We ran GGA-PBE on Li3PSeS3 (Cm) and found that its density is 2.261 g/cm³, its mean NN distance is 2.233 Å, its length of lattice vector a is 8.048 Å, its unit-cell edge length b is 8.042 Å, its c is 6.488 Å and its conventional unit-cell parameter β is 127.5 °.
We ran GGA-PBE on the (100) surface of orthorhombic TiCrSi2 (titanium chromium silicide) (#44) (8.9 Å thin film) (remark: doubtful) and found that its workfunction is 3.72 eV.
We ran GGA-PBE on cubic Nb-W compound NbW (#221) and found that its density is 13.58 g/cm³, its mean NN distance is 2.801 Å, its mean interatomic distance between niobium and its 8 nearest neighbouring atoms is 2.801 Å and its mean interatomic distance between tungsten and its 8 nearest neighbouring atoms is 2.801 Å.
When orthorhombic In4N3P (#25) is calculated with GGA-PBEsol, the computed E_LUMO − E_HOMO is 0.000 eV.